First-principles data

We ran DFT (LDA) on Y5SnSe4 (I4/m) and found that its mean density of states in a window of roughly ±0.2 eV centred on EF is 0.434 states/eV per atom.

We ran PBEsol+D3(BJ)+SOC on orthorhombic Sc2Pd2Ga (Immm, #71) and found that its mean density of states in a window of roughly ±0.2 eV centred on EF is 0.677 states/eV per atom.